Computed values

single Ag_Ru defect on a site 3.9 Å under the stepped (10-15) surface of Ru | BEEF-vdW on rescaled rev-vdW-DF2 geometries (remark: the same calculation in rev-vdW-DF2 missed its lab check on pure metals) | substitutional energy of Ag at the Ru site (μ_Ag and μ_Ru from the pure solids): 1.77 eV